With PBEsol on rescaled r²SCAN geometries, we obtain for He trapped at a vacancy of Ni in Ni3Si (space group Pm-3m) (remark: not checked against measurements) a common logarithm of the vacancy content per matrix atom that puts half of the He in He–vacancy complexes at 100 °C of -39.7, a common logarithm of the vacancy content per matrix atom that puts half of the He in He–vacancy complexes at 400 °C of -21.9 and a common logarithm of the vacancy content per matrix atom that puts half of the He in He–vacancy complexes at 800 °C of -13.6.